DFT results

r2SCAN gives Dy5Cd (space group Cmmm) a G of 24 GPa and an E-modulus of 62 GPa.

r2SCAN predicts that Hf6OsBi2 (space group P-62m) has a G of 55 GPa and an E-modulus of 144 GPa.

r2SCAN+rVV10 gives Cs4AuCl3 (space group Cmmm) a G of 6 GPa and an E-modulus of 16 GPa.

r2SCAN predicts that Co3GaC (space group Pm-3m) has a G of 110 GPa and an E-modulus of 282 GPa.

r2SCAN gives Hf5Si4 (space group P4_12_12) a G of 95 GPa and an E-modulus of 236 GPa.

r2SCAN predicts that β-MgMoO4 (space group C2/m) has a G of 34 GPa and an E-modulus of 92 GPa.

r2SCAN gives Fe3Co4Ga (space group P4/mmm) a G of 114 GPa and an E-modulus of 290 GPa.

r2SCAN predicts that Y5Pd2Te2 (space group Cmcm) has a G of 27 GPa and an E-modulus of 70 GPa.

r2SCAN+rVV10 predicts that Ca2BiVO6 (space group Cmc2_1) has a G of 35 GPa and an E-modulus of 90 GPa.

r2SCAN+rVV10 predicts that InTeSe (space group P2_1/c) has a G of 13 GPa and an E-modulus of 33 GPa.

r2SCAN predicts that Heusler Co2ZrSn (space group Fm-3m) has a G of 88 GPa and an E-modulus of 222 GPa.

r2SCAN+rVV10 gives V4Ga2N (space group I4_1/amd) a G of 91 GPa and an E-modulus of 230 GPa.

r2SCAN gives K5GeAs3 (space group Pnma) a G of 10 GPa and an E-modulus of 25 GPa.

r2SCAN+rVV10 predicts that Sr3Hf2O7 (space group Pbcn) has a G of 65 GPa and an E-modulus of 170 GPa.

r2SCAN+rVV10 gives PdInSb (space group F-43m) a G of 24 GPa and an E-modulus of 67 GPa.

r2SCAN gives VCoSn4 (space group I422) a G of 55 GPa and an E-modulus of 137 GPa.